Relaxed structures from a DFT study of these cases:
- a Ge vacancy with added 2 H near the interface of pseudomorphic Si0.5Ge0.5 on Si(001)
- a Ge vacancy near the interface of pseudomorphic Si0.5Ge0.5 on Si(001)

They can include metastable forms and reference structures, such as a clean host or a free molecule. Learned potentials proposed many of the starting structures, and made any amorphous part.

A periodic cell (Ge59H2Si180, charge -2), relaxed in r2SCAN:
241
Lattice="12.174 0 0 0 12.174 0 0 0 33.1968" pbc="T T T"
Ge 7.912 0.599 0.705
Si 11.592 1.821 0.69
Si 3.047 3.026 0.742
Si 6.676 4.268 0.687
Ge 10.347 5.474 0.683
Ge 1.836 6.673 0.731
Si 5.467 7.967 0.702
Ge 9.122 9.164 0.714
Ge 0.628 10.315 0.712
Si 4.27 11.575 0.739
Ge 0.029 0.026 2.125
Si 3.656 1.213 2.123
Ge 7.255 2.456 2.124
Ge 11 3.631 2.115
Si 2.42 4.819 2.127
Ge 6.078 6.113 2.067
Ge 9.788 7.32 2.146
Si 1.229 8.502 2.135
Si 4.895 9.766 2.11
Si 8.488 10.964 2.136
Si 1.868 0.623 3.527
Si 5.449 1.795 3.53
Ge 9.131 3.046 3.538
Si 0.631 4.263 3.536
Ge 4.236 5.478 3.516
Ge 7.901 6.735 3.544
Si 11.64 7.885 3.532
Ge 3.055 9.158 3.52
Si 6.69 10.366 3.518
Ge 10.323 11.563 3.52
Si 6.09 -0.001 4.906
Si 0.028 6.071 4.903
Si 3.645 7.313 4.91
Si 7.291 8.572 4.912
Ge 10.999 9.709 4.918
Si 2.473 11.015 4.917
Ge 9.732 1.216 5.006
Ge 1.227 2.434 4.959
Ge 4.87 3.62 4.959
Ge 8.504 4.879 4.979
Si 7.855 0.621 6.338
Ge 1.85 6.663 6.327
Ge 5.469 7.919 6.294
Ge 9.127 9.107 6.335
Ge 0.649 10.438 6.344
Si 4.278 11.604 6.285
Si 11.58 1.824 6.394
Si 3.045 3.059 6.378
Si 6.696 4.221 6.369
Ge 10.401 5.483 6.364
Si 7.283 2.416 7.733
Si 10.996 3.634 7.748
Ge 6.074 6.064 7.746
Ge 1.214 8.541 7.736
Ge 4.857 9.789 7.717
Ge 8.571 11.01 7.745
Si 0.013 0.048 7.807
Ge 3.664 1.215 7.752
Si 2.461 4.847 7.763
Si 9.725 7.293 7.762
Si 5.496 1.87 9.147
Ge 9.149 2.995 9.11
Si 7.909 6.711 9.108
Si 1.827 0.642 9.174
Ge 0.641 4.218 9.184
Si 4.251 5.444 9.157
Ge 11.539 7.928 9.173
Ge 3.038 9.161 9.194
Ge 6.712 10.383 9.158
Si 10.384 11.6 9.186
Si 4.844 3.639 10.543
Ge 8.506 4.891 10.482
Si 0.05 6.097 10.536
Si 2.402 11.012 10.546
Ge 6.132 0.079 10.585
Si 1.227 2.385 10.624
Ge 3.659 7.261 10.589
Ge 7.32 8.507 10.568
Si 10.926 9.774 10.558
Ge 9.87 1.246 10.651
Si 3.051 3.053 11.944
Ge 6.683 4.232 11.948
Ge 10.353 5.557 11.871
Si 7.984 0.641 11.992
Si 1.825 6.615 11.974
Si 5.495 7.886 11.967
Si 9.134 9.188 11.964
Ge 0.581 10.398 11.957
Ge 4.227 11.617 11.95
Ge 11.614 2.117 12.203
H 10.758 4.312 12.657
Si 12.151 0.065 13.342
Ge 1.21 8.482 13.322
Ge 4.885 9.73 13.334
Si 3.64 1.267 13.351
Si 7.354 2.43 13.368
Si 2.378 4.805 13.38
Ge 6.05 6.076 13.411
Ge 9.695 7.339 13.368
Si 8.571 10.995 13.351
H 10.324 3.508 14.254
Si 0.426 4.122 14.533
Ge 1.817 0.617 14.741
Si 10.385 11.564 14.737
Ge 5.489 1.835 14.758
Si 4.183 5.438 14.762
Si 7.905 6.653 14.787
Ge 11.557 7.906 14.807
Ge 3.057 9.068 14.78
Ge 6.74 10.38 14.755
Si 9.04 3.055 14.87
Ge 1.197 2.516 16.123
Ge 0.02 5.941 16.093
Si 6.082 0.003 16.181
Ge 9.715 1.19 16.177
Si 4.846 3.669 16.162
Si 8.471 4.871 16.21
Si 3.64 7.233 16.178
Ge 7.311 8.491 16.179
Si 10.951 9.772 16.16
Ge 2.44 10.948 16.181
Si 11.569 1.833 17.547
Si 3.05 3.039 17.542
Si 10.335 5.453 17.53
Si 1.806 6.673 17.532
Si 5.443 7.885 17.549
Si 7.881 0.581 17.568
Si 6.649 4.275 17.551
Si 9.159 9.136 17.551
Si 0.581 10.345 17.554
Si 4.282 11.564 17.56
Si 12.167 0.006 18.907
Si 3.657 1.22 18.909
Si 7.285 2.435 18.902
Si 10.936 3.641 18.909
Si 2.435 4.863 18.905
Si 6.067 6.085 18.931
Si 9.752 7.29 18.893
Si 1.211 8.506 18.893
Si 4.862 9.724 18.909
Si 8.511 10.939 18.923
Si 1.825 0.606 20.265
Si 5.474 1.82 20.279
Si 9.114 3.037 20.27
Si 0.601 4.252 20.26
Si 4.244 5.475 20.285
Si 7.918 6.694 20.262
Si 11.567 7.9 20.267
Si 3.03 9.128 20.267
Si 6.687 10.324 20.279
Si 10.343 11.565 20.271
Si 9.727 1.212 21.634
Si 1.211 2.431 21.627
Si 4.863 3.648 21.639
Si 8.516 4.866 21.63
Si 0 6.077 21.631
Si 3.642 7.306 21.637
Si 7.303 8.507 21.639
Si 10.954 9.731 21.626
Si 2.432 10.956 21.63
Si 6.086 12.163 21.633
Si 7.909 0.597 22.997
Si 11.558 1.823 22.99
Si 3.035 3.039 22.994
Si 6.692 4.26 22.995
Si 10.346 5.472 22.991
Si 1.819 6.693 22.997
Si 5.474 7.906 22.997
Si 9.131 9.123 22.994
Si 0.604 10.345 22.99
Si 4.256 11.562 22.992
Si 3.648 1.214 24.356
Si 7.302 2.43 24.353
Si 10.954 3.648 24.356
Si 2.432 4.866 24.357
Si 6.084 6.082 24.361
Si 9.739 7.298 24.356
Si 1.211 8.521 24.356
Si 4.867 9.736 24.353
Si 8.522 10.949 24.36
Si 12.169 12.171 24.353
Si 1.822 0.609 25.715
Si 5.476 1.823 25.715
Si 9.128 3.038 25.717
Si 0.606 4.261 25.718
Si 4.258 5.472 25.719
Si 7.913 6.69 25.719
Si 11.562 7.912 25.721
Si 3.041 9.129 25.714
Si 6.693 10.341 25.717
Si 10.347 11.561 25.72
Si 9.739 1.214 27.082
Si 1.217 2.436 27.078
Si 4.872 3.647 27.079
Si 8.522 4.863 27.082
Si 12.173 6.087 27.083
Si 3.648 7.301 27.075
Si 7.304 8.517 27.079
Si 10.955 9.738 27.085
Si 2.434 10.957 27.073
Si 6.085 12.17 27.076
Si 7.909 0.606 28.44
Si 11.568 1.826 28.442
Si 3.045 3.044 28.44
Si 6.696 4.254 28.445
Si 10.347 5.475 28.444
Si 1.827 6.698 28.443
Si 5.475 7.905 28.435
Si 9.126 9.13 28.445
Si 0.612 10.351 28.438
Si 4.259 11.564 28.437
Si 0.013 0.003 29.804
Si 3.652 1.216 29.802
Si 7.301 2.427 29.81
Si 10.961 3.65 29.807
Si 2.442 4.873 29.803
Si 6.081 6.081 29.802
Si 9.732 7.301 29.804
Si 1.221 8.53 29.802
Si 4.87 9.733 29.79
Si 8.519 10.96 29.806
Si 1.838 0.606 31.177
Si 5.468 1.827 31.172
Si 9.133 3.037 31.165
Si 0.622 4.255 31.163
Si 4.262 5.479 31.177
Si 7.9 6.696 31.166
Si 11.564 7.918 31.153
Si 3.052 9.133 31.164
Si 6.685 10.349 31.159
Si 10.357 11.573 31.155
Si 9.77 1.222 32.528
Si 1.239 2.436 32.541
Si 4.851 3.648 32.546
Si 8.489 4.855 32.514
Si 0.01 6.091 32.497
Si 3.671 7.318 32.531
Si 7.282 8.524 32.522
Si 10.959 9.746 32.504
Si 2.476 10.958 32.537
Si 6.06 12.165 32.523

A periodic cell (Ge59H2Si180, charge -1, net moment 1 μB), relaxed in r2SCAN:
241
Lattice="12.174 0 0 0 12.174 0 0 0 33.1968" pbc="T T T"
Ge 7.903 0.593 0.707
Si 11.584 1.814 0.691
Si 3.038 3.017 0.747
Si 6.667 4.261 0.686
Ge 10.339 5.467 0.681
Ge 1.828 6.666 0.729
Si 5.461 7.96 0.702
Ge 9.113 9.157 0.713
Ge 0.622 10.307 0.715
Si 4.263 11.568 0.74
Ge 0.017 0.015 2.127
Si 3.643 1.2 2.128
Ge 7.242 2.449 2.125
Ge 10.987 3.623 2.115
Si 2.406 4.812 2.126
Ge 6.065 6.102 2.067
Ge 9.777 7.311 2.142
Si 1.221 8.491 2.136
Si 4.887 9.756 2.11
Si 8.477 10.955 2.137
Si 1.854 0.602 3.532
Si 5.434 1.787 3.532
Ge 9.118 3.036 3.537
Si 0.617 4.252 3.534
Ge 4.219 5.471 3.515
Ge 7.89 6.717 3.537
Si 11.627 7.87 3.529
Ge 3.05 9.14 3.52
Si 6.68 10.352 3.52
Ge 10.311 11.547 3.523
Si 0.011 6.057 4.902
Si 3.636 7.299 4.918
Si 7.276 8.548 4.906
Ge 10.982 9.688 4.918
Si 2.453 10.985 4.921
Si 6.077 12.162 4.905
Ge 9.715 1.203 5.003
Ge 1.213 2.419 4.954
Ge 4.848 3.615 4.958
Ge 8.489 4.866 4.981
Si 7.84 0.609 6.338
Ge 1.829 6.654 6.325
Ge 5.466 7.891 6.304
Ge 9.112 9.065 6.329
Si 4.265 11.579 6.276
Si 11.566 1.806 6.385
Si 3.021 3.052 6.379
Si 6.673 4.214 6.365
Ge 10.385 5.467 6.366
Ge 0.633 10.386 6.354
Ge 3.665 1.2 7.731
Si 7.26 2.412 7.728
Si 10.98 3.611 7.743
Ge 4.84 9.765 7.711
Ge 8.532 10.963 7.715
Si -0.001 0.019 7.781
Si 2.434 4.846 7.764
Ge 6.075 6.042 7.771
Si 9.711 7.266 7.782
Ge 1.167 8.487 7.78
Si 1.834 0.591 9.133
Si 5.476 1.86 9.147
Ge 9.112 3.028 9.098
Si 7.918 6.669 9.146
Si 10.366 11.511 9.121
Ge 0.601 4.243 9.187
Si 4.224 5.438 9.152
Ge 3.02 9.133 9.185
Ge 6.69 10.358 9.158
Ge 11.504 7.826 9.252
Ge 9.723 1.146 10.507
Si 1.286 2.384 10.523
Si 4.816 3.638 10.533
Si 2.398 10.986 10.535
Ge 6.109 0.063 10.578
Ge 8.564 4.888 10.573
Ge 3.628 7.245 10.592
Ge 7.304 8.485 10.571
Si 10.904 9.732 10.557
Si 12.077 5.973 10.695
Ge 11.624 1.733 11.864
Si 3.036 3.039 11.949
Ge 6.656 4.226 11.923
Ge 0.579 10.363 11.938
Ge 4.211 11.603 11.946
Si 7.939 0.635 12.004
Si 1.771 6.615 11.964
Si 5.472 7.875 11.968
Si 9.119 9.167 11.968
Ge 10.335 5.18 12.237
H 11.159 3.016 12.564
Si 3.658 1.265 13.346
Ge 9.691 7.286 13.325
Ge 1.205 8.476 13.338
Ge 4.884 9.729 13.333
Si 8.562 10.988 13.343
Si 7.372 2.467 13.362
Si 2.425 4.843 13.358
Ge 6.064 6.075 13.406
Si 12.159 12.166 13.381
H 11.648 3.824 14.175
Si 9.211 3.226 14.599
Ge 1.834 0.637 14.736
Ge 5.508 1.855 14.749
Si 10.349 11.598 14.748
Si 4.213 5.457 14.781
Si 7.907 6.7 14.785
Ge 11.51 7.958 14.784
Ge 3.056 9.083 14.78
Ge 6.733 10.399 14.755
Si 0.705 4.29 14.853
Ge 9.74 1.347 16.048
Si 8.528 4.874 16.117
Si 6.101 0.033 16.175
Ge 1.271 2.466 16.235
Si 4.884 3.683 16.164
Ge 0.018 6.109 16.205
Si 3.657 7.26 16.185
Ge 7.309 8.52 16.181
Si 10.941 9.812 16.167
Ge 2.449 10.964 16.185
Si 7.932 0.651 17.507
Si 11.551 1.851 17.546
Si 6.715 4.292 17.512
Si 10.316 5.474 17.538
Si 3.122 3.061 17.589
Si 1.855 6.723 17.585
Si 5.457 7.909 17.557
Si 9.156 9.164 17.555
Si 0.582 10.371 17.555
Si 4.302 11.587 17.557
Si 12.164 0.028 18.908
Si 3.687 1.226 18.933
Si 7.311 2.46 18.884
Si 10.95 3.669 18.911
Si 2.457 4.884 18.93
Si 6.095 6.093 18.909
Si 9.748 7.317 18.898
Si 1.22 8.551 18.919
Si 4.873 9.748 18.911
Si 8.527 10.996 18.891
Si 1.829 0.628 20.265
Si 5.507 1.842 20.28
Si 9.127 3.057 20.269
Si 0.611 4.273 20.268
Si 4.278 5.494 20.287
Si 7.921 6.714 20.265
Si 11.569 7.919 20.271
Si 3.045 9.159 20.278
Si 6.708 10.363 20.261
Si 10.345 11.584 20.272
Si 6.1 0.009 21.634
Si 9.737 1.232 21.635
Si 1.22 2.449 21.631
Si 4.882 3.664 21.642
Si 8.525 4.885 21.629
Si 0.007 6.097 21.634
Si 3.657 7.325 21.635
Si 7.312 8.537 21.629
Si 10.955 9.75 21.627
Si 2.434 10.98 21.637
Si 7.92 0.615 23.002
Si 11.567 1.837 22.993
Si 3.048 3.055 22.993
Si 6.705 4.275 23
Si 10.352 5.487 22.993
Si 1.832 6.708 22.995
Si 5.485 7.929 22.993
Si 9.135 9.139 22.995
Si 0.606 10.36 22.992
Si 4.266 11.582 22.992
Si 12.171 0.01 24.357
Si 3.654 1.23 24.356
Si 7.309 2.443 24.359
Si 10.959 3.662 24.357
Si 2.438 4.88 24.355
Si 6.09 6.1 24.358
Si 9.742 7.311 24.357
Si 1.216 8.533 24.355
Si 4.872 9.752 24.354
Si 8.526 10.962 24.361
Si 1.827 0.619 25.715
Si 5.481 1.834 25.717
Si 9.135 3.048 25.721
Si 0.611 4.272 25.718
Si 4.264 5.485 25.717
Si 7.917 6.701 25.72
Si 11.566 7.922 25.72
Si 3.044 9.139 25.713
Si 6.696 10.353 25.719
Si 10.349 11.572 25.723
Si 6.086 0.005 27.078
Si 9.74 1.222 27.086
Si 1.219 2.445 27.079
Si 4.872 3.657 27.08
Si 8.522 4.871 27.083
Si 0 6.095 27.083
Si 3.649 7.31 27.075
Si 7.303 8.525 27.081
Si 10.955 9.745 27.085
Si 2.435 10.965 27.074
Si 7.908 0.611 28.443
Si 11.57 1.831 28.443
Si 3.046 3.049 28.441
Si 6.696 4.258 28.446
Si 10.348 5.48 28.445
Si 1.827 6.703 28.443
Si 5.474 7.91 28.436
Si 9.126 9.135 28.446
Si 0.612 10.356 28.439
Si 4.259 11.569 28.437
Si 0.01 0.005 29.805
Si 3.648 1.219 29.802
Si 7.297 2.429 29.811
Si 10.958 3.652 29.807
Si 2.438 4.875 29.804
Si 6.078 6.083 29.802
Si 9.728 7.304 29.804
Si 1.217 8.533 29.802
Si 4.866 9.736 29.791
Si 8.516 10.962 29.808
Si 1.835 0.605 31.178
Si 5.463 1.826 31.174
Si 9.129 3.035 31.165
Si 0.618 4.253 31.164
Si 4.258 5.478 31.178
Si 7.897 6.694 31.165
Si 11.56 7.917 31.153
Si 3.048 9.133 31.164
Si 6.682 10.348 31.159
Si 10.353 11.572 31.157
Si 9.762 1.218 32.529
Si 1.232 2.432 32.542
Si 4.841 3.643 32.547
Si 8.482 4.852 32.514
Si 0.002 6.088 32.496
Si 3.664 7.315 32.53
Si 7.274 8.521 32.521
Si 10.953 9.744 32.506
Si 2.469 10.955 32.538
Si 6.053 12.162 32.525

A periodic cell (Ge59H2Si180, charge -1, net moment 1 μB), relaxed in r2SCAN:
241
Lattice="12.174 0 0 0 12.174 0 0 0 33.1968" pbc="T T T"
Ge 7.912 0.603 0.704
Si 11.593 1.825 0.689
Si 3.048 3.03 0.744
Si 6.678 4.274 0.689
Ge 10.348 5.478 0.684
Ge 1.836 6.677 0.731
Si 5.468 7.97 0.703
Ge 9.12 9.168 0.715
Ge 0.629 10.318 0.712
Si 4.27 11.578 0.739
Ge 0.03 0.03 2.124
Si 3.66 1.217 2.124
Ge 7.258 2.461 2.123
Ge 11.002 3.636 2.115
Si 2.422 4.825 2.127
Ge 6.082 6.12 2.072
Ge 9.79 7.325 2.146
Si 1.23 8.507 2.136
Si 4.897 9.771 2.11
Si 8.488 10.97 2.137
Si 1.869 0.628 3.524
Si 5.453 1.8 3.531
Ge 9.134 3.052 3.537
Si 0.633 4.268 3.535
Ge 4.238 5.484 3.516
Ge 7.906 6.745 3.547
Si 11.64 7.892 3.533
Ge 3.057 9.162 3.519
Si 6.689 10.374 3.52
Ge 10.324 11.569 3.519
Si 6.093 0.008 4.912
Si 0.031 6.077 4.902
Si 3.649 7.319 4.908
Si 7.297 8.585 4.915
Ge 11.001 9.717 4.919
Si 2.474 11.022 4.915
Ge 9.736 1.223 5.004
Ge 1.231 2.439 4.957
Ge 4.875 3.627 4.958
Ge 8.507 4.885 4.978
Si 7.863 0.628 6.34
Ge 1.852 6.671 6.325
Ge 5.474 7.926 6.291
Ge 9.132 9.127 6.345
Ge 0.651 10.446 6.342
Si 4.276 11.612 6.287
Si 11.584 1.832 6.391
Si 3.048 3.065 6.375
Si 6.7 4.229 6.369
Ge 10.403 5.491 6.362
Si 7.291 2.424 7.733
Si 11.001 3.642 7.745
Ge 6.077 6.072 7.743
Ge 1.218 8.55 7.732
Ge 4.862 9.796 7.711
Si 0.018 0.058 7.806
Ge 3.667 1.226 7.756
Si 2.466 4.856 7.759
Si 9.728 7.303 7.759
Ge 8.582 11.03 7.764
Si 5.505 1.873 9.145
Ge 9.155 3.01 9.111
Si 7.91 6.722 9.104
Si 1.83 0.645 9.176
Ge 0.645 4.231 9.178
Si 4.256 5.451 9.153
Ge 11.54 7.944 9.167
Ge 3.044 9.167 9.188
Ge 6.714 10.391 9.157
Si 10.401 11.628 9.206
Si 4.861 3.647 10.533
Ge 8.503 4.902 10.478
Si 0.051 6.112 10.526
Si 2.412 11.015 10.543
Ge 6.14 0.084 10.585
Si 1.246 2.404 10.619
Ge 3.663 7.268 10.583
Ge 7.319 8.514 10.564
Si 10.927 9.784 10.559
Ge 9.875 1.288 10.684
Si 3.076 3.05 11.933
Ge 6.69 4.236 11.948
Ge 10.353 5.576 11.855
Ge 0.59 10.397 11.949
Si 7.985 0.647 12.004
Si 1.823 6.63 11.963
Si 5.496 7.889 11.963
Si 9.131 9.198 11.96
Ge 4.236 11.617 11.951
Ge 11.67 2.108 12.237
H 10.746 4.343 12.66
Si 2.401 4.812 13.348
Ge 1.21 8.485 13.324
Ge 4.888 9.729 13.333
Si 12.162 0.045 13.36
Si 3.647 1.263 13.352
Si 7.345 2.433 13.373
Ge 6.046 6.076 13.404
Ge 9.686 7.347 13.359
Si 8.569 10.996 13.355
H 10.273 3.481 14.202
Si 0.504 4.095 14.54
Ge 1.834 0.587 14.746
Si 10.381 11.556 14.741
Ge 5.486 1.831 14.765
Si 4.187 5.433 14.768
Si 7.899 6.652 14.782
Ge 11.549 7.907 14.795
Ge 3.06 9.06 14.777
Ge 6.738 10.377 14.758
Si 9.027 3.045 14.88
Ge 1.199 2.469 16.135
Ge 12.166 5.928 16.063
Ge 9.71 1.179 16.181
Si 4.843 3.662 16.164
Si 8.461 4.87 16.209
Si 3.636 7.225 16.176
Ge 7.307 8.486 16.178
Si 10.946 9.764 16.165
Ge 2.447 10.926 16.192
Si 6.08 12.171 16.185
Si 3.049 3.038 17.544
Si 10.325 5.441 17.527
Si 1.797 6.644 17.515
Si 5.439 7.878 17.549
Si 7.877 0.575 17.573
Si 11.559 1.818 17.554
Si 6.644 4.268 17.555
Si 9.152 9.128 17.553
Si 0.577 10.334 17.555
Si 4.284 11.555 17.566
Si 3.65 1.211 18.908
Si 7.282 2.429 18.905
Si 10.933 3.635 18.911
Si 2.427 4.854 18.908
Si 6.061 6.079 18.931
Si 9.75 7.282 18.892
Si 1.197 8.485 18.882
Si 4.861 9.714 18.911
Si 8.506 10.932 18.926
Si 12.164 12.167 18.912
Si 1.82 0.598 20.268
Si 5.468 1.818 20.278
Si 9.111 3.03 20.272
Si 0.595 4.246 20.264
Si 4.239 5.469 20.286
Si 7.914 6.685 20.26
Si 11.562 7.891 20.269
Si 3.02 9.112 20.256
Si 6.685 10.317 20.282
Si 10.338 11.557 20.274
Si 9.725 1.206 21.635
Si 1.207 2.424 21.629
Si 4.859 3.643 21.641
Si 8.513 4.861 21.631
Si 12.169 6.07 21.634
Si 3.636 7.299 21.636
Si 7.303 8.499 21.64
Si 10.95 9.724 21.627
Si 2.425 10.942 21.625
Si 6.079 12.158 21.63
Si 7.903 0.594 22.996
Si 11.555 1.818 22.992
Si 3.031 3.034 22.996
Si 6.689 4.254 22.996
Si 10.341 5.467 22.994
Si 1.816 6.688 22.999
Si 5.47 7.9 22.995
Si 9.128 9.118 22.996
Si 0.6 10.339 22.991
Si 4.251 11.552 22.989
Si 3.644 1.207 24.352
Si 7.299 2.426 24.355
Si 10.951 3.644 24.357
Si 2.429 4.862 24.358
Si 6.08 6.078 24.36
Si 9.736 7.294 24.359
Si 1.208 8.516 24.357
Si 4.865 9.73 24.353
Si 8.517 10.945 24.358
Si 12.166 12.166 24.354
Si 1.819 0.605 25.715
Si 5.472 1.819 25.713
Si 9.126 3.035 25.718
Si 0.602 4.259 25.72
Si 4.255 5.469 25.72
Si 7.909 6.688 25.72
Si 11.559 7.909 25.723
Si 3.038 9.125 25.714
Si 6.69 10.339 25.717
Si 10.342 11.559 25.72
Si 9.737 1.212 27.084
Si 1.216 2.434 27.079
Si 4.869 3.644 27.08
Si 8.519 4.861 27.082
Si 12.171 6.085 27.085
Si 3.647 7.299 27.076
Si 7.301 8.515 27.08
Si 10.952 9.736 27.085
Si 2.433 10.954 27.074
Si 6.083 12.168 27.076
Si 7.906 0.605 28.441
Si 11.567 1.825 28.442
Si 3.043 3.043 28.441
Si 6.694 4.252 28.445
Si 10.345 5.474 28.445
Si 1.825 6.698 28.445
Si 5.473 7.904 28.436
Si 9.123 9.13 28.445
Si 0.61 10.35 28.438
Si 4.257 11.564 28.437
Si 0.013 0.003 29.804
Si 3.652 1.217 29.802
Si 7.3 2.427 29.811
Si 10.961 3.65 29.807
Si 2.441 4.873 29.804
Si 6.081 6.08 29.802
Si 9.731 7.301 29.805
Si 1.219 8.53 29.803
Si 4.869 9.733 29.791
Si 8.518 10.96 29.807
Si 1.838 0.608 31.177
Si 5.467 1.829 31.174
Si 9.132 3.038 31.164
Si 0.621 4.256 31.164
Si 4.262 5.481 31.178
Si 7.9 6.697 31.166
Si 11.562 7.919 31.153
Si 3.051 9.135 31.164
Si 6.685 10.35 31.159
Si 10.356 11.574 31.155
Si 9.77 1.224 32.527
Si 1.241 2.438 32.541
Si 4.852 3.652 32.548
Si 8.491 4.858 32.515
Si 0.01 6.094 32.498
Si 3.672 7.321 32.532
Si 7.282 8.526 32.522
Si 10.958 9.749 32.506
Si 2.476 10.961 32.537
Si 6.06 12.167 32.523
